Calculated properties

C6H5FN2 (space group P-1, triclinic)
functional: LDA
calculated smallest direct gap: 3.358 eV

Ga2Al3As5 (space group Cm, monoclinic)
functional: PET-OMAD-S (machine-learned potential)
remark: without LO-TO splitting
highest zone-center phonon frequency: 356 cm⁻¹

IrCoAl2 (space group P4/mmm, tetragonal), +3% (001) biaxial strain
functional: PBEsol
density of states within about 0.2 eV of the Fermi level: 0.320 states/eV per atom
mean Fermi velocity: 4.078 10⁵ m/s
spin polarisation near the Fermi level: 20.20 %
largest spin moment on one atom: 0.354 μB
energy relative to the unstrained cell: 25.60 meV/atom
mean in-plane stress, positive in tension: 10.76 GPa

MgTiRh4Zn2 (space group P4/mmm, tetragonal)
functional: LDA
volume: 13 Å³ per atom

Na2SiAsP (space group Ima2)
functional: r²SCAN
hole mass (harmonic mean over directions): 1.178 m_e

C2H4N2Te2 (space group P21/c, monoclinic), at the lattice parameters of C2H4N2Se2
functional: r²SCAN
calculated band gap: 0.9 eV

InGa2 (space group I4/mmm)
functional: HSE06
density of states within about 0.2 eV of the Fermi level: 0.370 states/eV per atom
mean Fermi velocity: 14.85 10⁵ m/s

Ba4Zn6TlSiSn8 (space group I-42m, tetragonal)
functional: HSE03
remark: doubtful
density of states within about 0.4 eV of the Fermi level: 0.238 states/eV per atom